W2RuPt3Ni2 intermetallic (No. 69) by r²SCAN-L (remark: doubtful: it includes the strain energy of another functional's geometry) => ΔE_mix vs. P4/mmm WRu2Ni and P4/mmm WPt2Ni -23.92 meV per atom